Simulation summary

Formula; Symmetry; Theory; Largest atomic moment [μB]; Magnetisation [T]; Lead of parallel spins over the best other order [meV per magnetic atom]
Ba6Mg2MnZrMo2O18; I4/mmm, no. 139; r²SCAN+U; 2.61; 0.00; -5.7